Simulation summary

When ordered Zn0.25Cd0.75Te (P3m1) is calculated with r²SCAN, the volume is 33.6 Å³ per atom.

When BeZn5SSe5 (Pm) (under 0.5 GPa pressure) is calculated with r²SCAN, the volume is 21.1 Å³ per atom.

We ran MACE-MPA-0 (machine-learned potential) on Sr2Pt2Ga (C2/m) and found that its volume is 24.1 Å³ per atom.

We ran Stillinger-Weber (force field) on Hg4SSeTe2 (P3m1) and found that its lowest q = 0 optical phonon frequency ν_opt (minus sign if imaginary) is 28.40 cm⁻¹.

When ordered Mg0.5Cd0.5S (R3m) (biaxial ε_∥ = -1.5%, (0001) plane) is calculated with DFT-LDA, the energy difference ΔE with respect to the unstrained lattice is 3.651 meV/atom and the average of the two in-plane principal stresses (tension taken as positive) is -1.618 GPa.

When sodium arsenide (Na3As) (P6_3/mmc) is calculated with HSE, the calculated lowest direct bandgap is 0.774 eV.

When Pb2SrS3 (Immm) (constrained to the Ba2SrS3 lattice) is calculated with SOGGA11, the lowest q = 0 optical phonon frequency ν_opt (minus sign if imaginary) is -73.52 cm⁻¹.

We ran PET-OMAD-S (machine-learned potential) on magnesium germanium nitride (MgGeN2) (R-3m) and found that its single-crystal elastic constant C44 is 123.9 GPa, its Hill-averaged Poisson ratio is 0.187, its aggregate compressional wave velocity V_P is 8.512 km s⁻¹, its polycrystalline shear wave velocity is 5.280 km s⁻¹ and its elastic-constant Debye temperature T_D is 819.4 K.

When LiLuSiCO6 (R3) is calculated with DFT-LDA, the directionally averaged hole effective mass (harmonic mean) is 2.355 m₀.

We ran GGA-PBEsol on Mg2Lu2Zr (I4/mmm) and found that its lowest q = 0 optical phonon frequency ν_opt (minus sign if imaginary) is 70.15 cm⁻¹.

When L21 TaFe2Al is calculated with r²SCAN, the density is 10.51 g/cm³, the mean nearest-neighbour (NN) spacing is 2.540 angstrom, the a-axis length is 5.867 angstrom and the average nearest-neighbor distance at the 8-coordinate Ta site is 2.540 angstrom.

We ran HSE06+D3 on TiZrS3Se (Pm) and found that its a-axis length is 6.006 angstrom, its b is 3.564 angstrom, its unit-cell edge length c is 6.170 angstrom, its density is 3.950 g/cm³, its mean nearest-neighbour (NN) spacing is 2.468 angstrom and its average nearest-neighbor distance around Ti (CN = 6) is 2.474 angstrom.